Calculated properties

Task: estimate the r2SCAN+U+rVV10 result for the (100) surface plane of Tl$_2$MnF$_5$·H$_2$O (space group Cmcm) (Tl termination above F).
Answer: specific surface energy 0.30 J/m^2

Task: estimate the DFT-r2SCAN result for the (100) surface plane of L12 NbRu$_3$ (2 Ru termination above NbRu).
Answer: vacuum work function 4.54 eV